Computed values

Ca4PdCd3 [P4/mmm] was studied in r2SCAN meta-GGA, where its theoretical band gap equals 0.0 eV. Within r2SCAN meta-GGA, wolframite InTaO4 [P2/c] is found to have a density of 8.23 g/cm³, an energy above competing phases of -58 meV/atom and a cohesive energy of 6.25 eV/atom.